Simulation summary

PBEsol on r²SCAN+rVV10 geometries gives perovskite-phase SrTiO3 with La occupying 1 of the Sr sites and Al occupying 1 of the Ti sites in 4 formula units (lowest arrangement found, (110) film at -2% biaxial strain, space group Pm, pseudocubic axes a ≤ b) (remark: this method missed its lab check; for one orientation of the dopants; its symmetry isn't settled) an electronic contribution to the permittivity along a of 5.73, a high-frequency relative permittivity ε∞ in the b direction of 5.73 and an electronic (ion-clamped) permittivity along c of 5.68.
PBEsol on r²SCAN+rVV10 geometries predicts that TiO2:Ca,H (rutile, 1 Ca_Ti + 2 H_i in 16 f.u.) (lowest-energy arrangement identified, zero stress, space group P1, ideal rutile cell setting with a ≤ b) (remark: this method missed its lab check; the rutile cell can't hold a distortion that may lower it) has an electronic contribution to the permittivity along a of 6.66, a high-frequency relative permittivity ε∞ in the b direction of 6.67 and an electronic (ion-clamped) permittivity along c of 7.72.
LDA gives Sn-substituted perovskite BaTiO3 (3 Sn on Ti sites per 8 formula units) (Cm (No. 8), single SQS cell at zero stress, a ≤ b ≤ c in the pseudocubic setting) (remark: the same calculation in PBEsol on the r2SCAN+rVV10 structure missed its lab check) an electronic contribution to the permittivity along a of 5.38, a high-frequency relative permittivity ε∞ in the b direction of 5.37 and an electronic (ion-clamped) permittivity along c of 5.37.
PBEsol predicts that rutile TiO2 with 2 Ti replaced by Al and 1 oxygen vacancy in a supercell of 24 formula units (stress-free Cm structure, most stable atomic arrangement found, ideal rutile cell setting (a ≤ b)) (remark: the same calculation in PBEsol on the r2SCAN+rVV10 structure missed its lab check) has an electronic contribution to the permittivity along a of 6.51, a high-frequency relative permittivity ε∞ in the b direction of 6.51 and an electronic (ion-clamped) permittivity along c of 7.96.
PBEsol predicts that rutile TiO2 with 2 Ti replaced by Al and 1 oxygen vacancy in a supercell of 16 formula units (lowest-energy configuration found, (001) film epitaxially strained to RuO2, space group Cm, axes of the ideal rutile cell with a ≤ b) (remark: the same calculation in PBEsol on the r2SCAN+rVV10 structure missed its lab check; the rutile cell can't hold a distortion that may lower it) has an electronic contribution to the permittivity along a of 6.39, a high-frequency relative permittivity ε∞ in the b direction of 6.39 and an electronic (ion-clamped) permittivity along c of 7.65.
LDA gives rutile TiO2 with 2 Ti replaced by Al and 1 oxygen vacancy in a supercell of 8 formula units (lowest-energy arrangement considered, 0% biaxial epitaxial strain, (001) film, space group Cm, No. 8, ideal rutile axes ordered a ≤ b) (remark: the same calculation in PBEsol on the r2SCAN+rVV10 structure missed its lab check) an electronic contribution to the permittivity along a of 5.63, a high-frequency relative permittivity ε∞ in the b direction of 5.63 and an electronic (ion-clamped) permittivity along c of 6.55.
LDA predicts that TiO2 crystallized in the anatase phase ((101) film, -3% epitaxial strain, C2/m phase, ideal anatase axes) (remark: the same calculation in PBEsol on the r2SCAN+rVV10 structure missed its lab check) has an electronic contribution to the permittivity along a of 6.51, a high-frequency relative permittivity ε∞ in the b direction of 7.09 and an electronic (ion-clamped) permittivity along c of 6.16.
PBEsol predicts that rutile TiO2 with 2 Ti replaced by Nd and 1 oxygen vacancy in a supercell of 16 formula units (lowest-energy arrangement identified, zero stress, space group P1, ideal rutile cell setting with a ≤ b) (remark: the same calculation in PBEsol on the r2SCAN+rVV10 structure missed its lab check; the rutile cell is partly reconstructed; the rutile cell can't hold a distortion that may lower it) has an electronic contribution to the permittivity along a of 6.03, a high-frequency relative permittivity ε∞ in the b direction of 6.10 and an electronic (ion-clamped) permittivity along c of 6.94.
PBEsol on r²SCAN+rVV10 geometries gives TiO2 in the rutile structure ((101) film strained 50% of the way to the lattice of WO2, space group P1, the ideal rutile cell's axes) (remark: this method missed its lab check; its symmetry isn't settled) an electronic contribution to the permittivity along a of 6.78, a high-frequency relative permittivity ε∞ in the b direction of 6.96 and an electronic (ion-clamped) permittivity along c of 8.66.
PBEsol gives TiO2:Al,Li (rutile, 2 Al_Ti + 2 Li_i in 8 f.u.) (lowest-energy arrangement identified, zero stress, space group C2, ideal rutile cell setting with a ≤ b) (remark: the same calculation in PBEsol on the r2SCAN+rVV10 structure missed its lab check) an electronic contribution to the permittivity along a of 5.21, a high-frequency relative permittivity ε∞ in the b direction of 5.27 and an electronic (ion-clamped) permittivity along c of 6.33.
PBEsol on r²SCAN+rVV10 geometries gives perovskite BaTiO3 with 1 Ti substituting for Ba and 1 Ba vacancy per 8 formula units (unstressed, most stable arrangement identified, Pm space group, pseudo-cubic notation with a ≤ b ≤ c) (remark: this method missed its lab check) an electronic contribution to the permittivity along a of 5.75, a high-frequency relative permittivity ε∞ in the b direction of 5.76 and an electronic (ion-clamped) permittivity along c of 4.95.
PBEsol predicts that rutile TiO2 with 2 Ti replaced by Ga and 1 oxygen vacancy in a supercell of 8 formula units (most stable configuration found, (101)-oriented film pseudomorphic on SnO2, P1 symmetry, axes of the ideal rutile cell) (remark: the same calculation in PBEsol on the r2SCAN+rVV10 structure missed its lab check; for one orientation of the dopants) has an electronic contribution to the permittivity along a of 5.43, a high-frequency relative permittivity ε∞ in the b direction of 5.61 and an electronic (ion-clamped) permittivity along c of 6.61.
PBEsol on r²SCAN+rVV10 geometries gives rutile TiO2 with 1 Ti replaced by Si in a supercell of 8 formula units ((101)-oriented film, in-plane lattice fixed to that of MoO2, space group P1, axes as in undistorted rutile) (remark: this method missed its lab check) an electronic contribution to the permittivity along a of 5.68, a high-frequency relative permittivity ε∞ in the b direction of 5.87 and an electronic (ion-clamped) permittivity along c of 7.62.
LDA gives the perovskite polymorph of PbTiO3 ((001) epilayer with -1% biaxial strain, sp. gr. P4mm, pseudocubic a ≤ b) (remark: the same calculation in PBEsol on the r2SCAN+rVV10 structure missed its lab check; functionals give different space groups) an electronic contribution to the permittivity along a of 7.73, a high-frequency relative permittivity ε∞ in the b direction of 7.73 and an electronic (ion-clamped) permittivity along c of 7.25.
LDA gives anatase TiO2 with 1 La for Ti and 1 Cl for O in 8 formula units (lowest arrangement found, stress-free, space group Cm, the ideal anatase cell's axes a ≤ b) (remark: the same calculation in PBEsol on the r2SCAN+rVV10 structure missed its lab check; the anatase cell is partly reconstructed; its symmetry isn't settled) an electronic contribution to the permittivity along a of 6.20, a high-frequency relative permittivity ε∞ in the b direction of 5.61 and an electronic (ion-clamped) permittivity along c of 5.69.
PBEsol predicts that perovskite BaZrO3 ((111) film at +2% biaxial strain, space group R-3c, pseudocubic axes a ≤ b ≤ c) (remark: the same calculation in PBEsol on the r2SCAN+rVV10 structure missed its lab check) has an electronic contribution to the permittivity along a of 4.95, a high-frequency relative permittivity ε∞ in the b direction of 4.95 and an electronic (ion-clamped) permittivity along c of 4.96.
r²SCAN+rVV10 gives anatase TiO2 co-doped with 2 Sc and 1 W on Ti sites per 8 formula units (lowest-energy configuration found, zero stress, space group Cm, ideal anatase axes with a ≤ b) (remark: not checked against measurements; from finite fields, so perhaps 2-3% low) an electronic contribution to the permittivity along a of 5.49, a high-frequency relative permittivity ε∞ in the b direction of 5.35 and an electronic (ion-clamped) permittivity along c of 5.09.
LDA predicts that Hf-substituted perovskite SrTiO3 (1 Hf on Ti sites per 4 formula units) ((111)-oriented film under +2% biaxial strain, space group P1, pseudocubic axes with a ≤ b ≤ c) (remark: the same calculation in PBEsol on the r2SCAN+rVV10 structure missed its lab check; for one orientation of the dopants) has an electronic contribution to the permittivity along a of 5.57, a high-frequency relative permittivity ε∞ in the b direction of 5.60 and an electronic (ion-clamped) permittivity along c of 5.48.
PBEsol predicts that rutile TiO2 with 3 Ti replaced by Ge in a supercell of 8 formula units (one quasi-random cell, stress-free, space group C2/m, the ideal rutile cell's axes a ≤ b) (remark: the same calculation in PBEsol on the r2SCAN+rVV10 structure missed its lab check) has an electronic contribution to the permittivity along a of 5.98, a high-frequency relative permittivity ε∞ in the b direction of 5.98 and an electronic (ion-clamped) permittivity along c of 7.05.
PBEsol on r²SCAN+rVV10 geometries predicts that Ba-substituted perovskite SrTiO3 (5 Ba on Sr sites per 8 formula units) (Cm (No. 8), single SQS cell at zero stress, a ≤ b ≤ c in the pseudocubic setting) (remark: this method missed its lab check) has an electronic contribution to the permittivity along a of 6.07, a high-frequency relative permittivity ε∞ in the b direction of 6.08 and an electronic (ion-clamped) permittivity along c of 6.08.
LDA gives a (111) superlattice of perovskite SrTiO3 and LaAlO3 (2 and 2 cation planes in turn, stress-free, space group P1, pseudocubic axes a ≤ b ≤ c) (remark: the same calculation in PBEsol on the r2SCAN+rVV10 structure missed its lab check; functionals give different space groups) an electronic contribution to the permittivity along a of 5.27, a high-frequency relative permittivity ε∞ in the b direction of 5.29 and an electronic (ion-clamped) permittivity along c of 5.29.
PBEsol on r²SCAN+rVV10 geometries gives the perovskite polymorph of CaTiO3 ((110) film at +2% biaxial strain, space group Pna21, pseudocubic axes a ≤ b) (remark: this method missed its lab check) an electronic contribution to the permittivity along a of 6.21, a high-frequency relative permittivity ε∞ in the b direction of 6.21 and an electronic (ion-clamped) permittivity along c of 5.86.
LDA predicts that perovskite SrTiO3 with 4 Ba for Sr in 8 formula units (one quasi-random cell, (001) film at 0% biaxial strain, space group Cc, pseudocubic axes a ≤ b) (remark: the same calculation in PBEsol on the r2SCAN+rVV10 structure missed its lab check; for one orientation of the dopants) has an electronic contribution to the permittivity along a of 6.36, a high-frequency relative permittivity ε∞ in the b direction of 6.36 and an electronic (ion-clamped) permittivity along c of 6.36.
PBEsol on r²SCAN+rVV10 geometries predicts that perovskite-phase SrTiO3 with 1 zinc substituted for titanium and 1 oxygen vacancy for every 8 formula units (lowest-energy configuration found, zero stress, space group P1, pseudocubic axes with a ≤ b ≤ c) (remark: this method missed its lab check; its symmetry isn't settled) has an electronic contribution to the permittivity along a of 5.75, a high-frequency relative permittivity ε∞ in the b direction of 5.83 and an electronic (ion-clamped) permittivity along c of 5.86.
PBEsol gives RP-structured Ca3Ti2O7 ((001) film at -2% biaxial strain, space group Cmc21, the ideal Ruddlesden-Popper cell's axes a ≤ b) (remark: the same calculation in PBEsol on the r2SCAN+rVV10 structure missed its lab check) an electronic contribution to the permittivity along a of 5.60, a high-frequency relative permittivity ε∞ in the b direction of 5.60 and an electronic (ion-clamped) permittivity along c of 5.26.
PBEsol on r²SCAN+rVV10 geometries predicts that (Al, F) co-doped rutile TiO2 with 1 Al replacing Ti and 1 F replacing O in 8 formula units (lowest-energy configuration found, (110) film epitaxially strained to RuO2, space group Cm, axes of the ideal rutile cell with a ≤ b) (remark: this method missed its lab check) has an electronic contribution to the permittivity along a of 6.56, a high-frequency relative permittivity ε∞ in the b direction of 6.56 and an electronic (ion-clamped) permittivity along c of 7.16.
LDA predicts that perovskite-phase SrTiO3 with Al occupying 1 of the Ti sites and F occupying 1 of the O sites in 8 formula units (lowest-energy configuration found, zero stress, space group P1, pseudocubic axes with a ≤ b ≤ c) (remark: the same calculation in PBEsol on the r2SCAN+rVV10 structure missed its lab check) has an electronic contribution to the permittivity along a of 5.82, a high-frequency relative permittivity ε∞ in the b direction of 5.84 and an electronic (ion-clamped) permittivity along c of 5.67.
PBEsol on r²SCAN+rVV10 geometries gives rutile TiO2 with 1 Ti replaced by Zr in a supercell of 8 formula units (0% biaxially strained (001) layer, C2/m symmetry, axes in the ideal rutile setting, a ≤ b) (remark: this method missed its lab check) an electronic contribution to the permittivity along a of 6.83, a high-frequency relative permittivity ε∞ in the b direction of 6.83 and an electronic (ion-clamped) permittivity along c of 8.14.
PBEsol predicts that rutile TiO2 with 3 Sc for Ti and 1 interstitial Sc in 16 formula units (lowest arrangement found, stress-free, space group P1, the ideal rutile cell's axes a ≤ b) (remark: the same calculation in PBEsol on the r2SCAN+rVV10 structure missed its lab check; the rutile cell can't hold a distortion that may lower it) has an electronic contribution to the permittivity along a of 5.85, a high-frequency relative permittivity ε∞ in the b direction of 5.74 and an electronic (ion-clamped) permittivity along c of 6.89.
PBEsol on r²SCAN+rVV10 geometries predicts that RP-structured Ba2TiO4 ((001)-oriented film under -2% biaxial strain, space group I4/mmm, axes of the ideal Ruddlesden-Popper cell with a ≤ b) (remark: this method missed its lab check) has an electronic contribution to the permittivity along a of 5.42, a high-frequency relative permittivity ε∞ in the b direction of 5.42 and an electronic (ion-clamped) permittivity along c of 4.98.
PBEsol predicts that rock-salt MgO with 1 Be for Mg in 16 formula units ((111) film at +1% biaxial strain, space group Cm, pseudocubic axes a ≤ b ≤ c) (remark: the same calculation in PBEsol on the r2SCAN+rVV10 structure missed its lab check) has an electronic contribution to the permittivity along a of 3.21, a high-frequency relative permittivity ε∞ in the b direction of 3.22 and an electronic (ion-clamped) permittivity along c of 3.22.
PBEsol on r²SCAN+rVV10 geometries predicts that perovskite CaTiO3 with 2 Y substituting for Ca and 1 Ca vacancy per 8 formula units (unstressed, most stable arrangement identified, Pm space group, pseudo-cubic notation with a ≤ b ≤ c) (remark: this method missed its lab check) has an electronic contribution to the permittivity along a of 5.98, a high-frequency relative permittivity ε∞ in the b direction of 6.17 and an electronic (ion-clamped) permittivity along c of 6.06.